DFT results

At the DFT-r2SCAN level, Cs2Sn(IO3)6 in R-3 (at 600 K) shows a frequency at which the normalised accumulated lattice thermal conductivity reaches 50% of 28 1/cm and a frequency at which the normalised accumulated lattice thermal conductivity reaches 90% of 160 1/cm.

At the r2SCAN+U level, NaFeF3 (sodium iron trifluoride) in #63 (T/K = 300) shows a frequency at which the normalised accumulated lattice thermal conductivity reaches 50% of 80 1/cm and a frequency at which the normalised accumulated lattice thermal conductivity reaches 90% of 290 1/cm.

At the DFT-r2SCAN level, Au3SbS3 in #161 (T/K = 300) shows a frequency at which the normalised accumulated lattice thermal conductivity reaches 50% of 22 1/cm and a frequency at which the normalised accumulated lattice thermal conductivity reaches 90% of 77 1/cm.

According to DFT-r2SCAN, β-LaSc3(BO3)4 in R32 (at 600 K) has a frequency at which the normalised accumulated lattice thermal conductivity reaches 50% of 114 1/cm and a frequency at which the normalised accumulated lattice thermal conductivity reaches 90% of 415 1/cm.

At the r2SCAN+rVV10 level, Ba2GaSbS5 in Pnma (at 300 K) shows a frequency at which the normalised accumulated lattice thermal conductivity reaches 50% of 31 1/cm and a frequency at which the normalised accumulated lattice thermal conductivity reaches 90% of 64 1/cm.

At the r2SCAN+rVV10 level, RbI3 (rubidium triiodide) in #62 (T/K = 300) shows a frequency at which the normalised accumulated lattice thermal conductivity reaches 50% of 19 1/cm and a frequency at which the normalised accumulated lattice thermal conductivity reaches 90% of 52 1/cm.

At the r2SCAN+rVV10 level, CmTeCl in #129 (T/K = 600) shows a frequency at which the normalised accumulated lattice thermal conductivity reaches 50% of 58 1/cm and a frequency at which the normalised accumulated lattice thermal conductivity reaches 90% of 202 1/cm.

According to r2SCAN+rVV10, BSF in P21/m (at 300 K) has a frequency at which the normalised accumulated lattice thermal conductivity reaches 50% of 130 1/cm and a frequency at which the normalised accumulated lattice thermal conductivity reaches 90% of 379 1/cm.

According to DFT-r2SCAN, IrZnBa3O6 in #15 (T/K = 300) has a frequency at which the normalised accumulated lattice thermal conductivity reaches 50% of 43 1/cm and a frequency at which the normalised accumulated lattice thermal conductivity reaches 90% of 121 1/cm.

At the r2SCAN+rVV10 level, AuF (gold(I) fluoride) in #62 (T/K = 600) shows a frequency at which the normalised accumulated lattice thermal conductivity reaches 50% of 64 1/cm and a frequency at which the normalised accumulated lattice thermal conductivity reaches 90% of 159 1/cm.

According to r2SCAN+U, MnCuO3 in #2 (T/K = 300) has a frequency at which the normalised accumulated lattice thermal conductivity reaches 50% of 79 1/cm and a frequency at which the normalised accumulated lattice thermal conductivity reaches 90% of 219 1/cm.

According to r2SCAN+rVV10, monoclinic niobium ditelluride (T/K = 300) has a frequency at which the normalised accumulated lattice thermal conductivity reaches 50% of 42 1/cm and a frequency at which the normalised accumulated lattice thermal conductivity reaches 90% of 90 1/cm.

At the r2SCAN+rVV10 level, Sr4SbAsO in I4mm (at 300 K) shows a frequency at which the normalised accumulated lattice thermal conductivity reaches 50% of 43 1/cm and a frequency at which the normalised accumulated lattice thermal conductivity reaches 90% of 195 1/cm.

At the DFT-r2SCAN level, MgGe(PO4)2 in C2/m (at 600 K) shows a frequency at which the normalised accumulated lattice thermal conductivity reaches 50% of 110 1/cm and a frequency at which the normalised accumulated lattice thermal conductivity reaches 90% of 317 1/cm.

According to r2SCAN+rVV10, YPSe3S in #2 (T/K = 600) has a frequency at which the normalised accumulated lattice thermal conductivity reaches 50% of 31 1/cm and a frequency at which the normalised accumulated lattice thermal conductivity reaches 90% of 102 1/cm.

According to r2SCAN+U, Mn2Sr3O6 in #139 (T/K = 300) has a frequency at which the normalised accumulated lattice thermal conductivity reaches 50% of 77 1/cm and a frequency at which the normalised accumulated lattice thermal conductivity reaches 90% of 297 1/cm.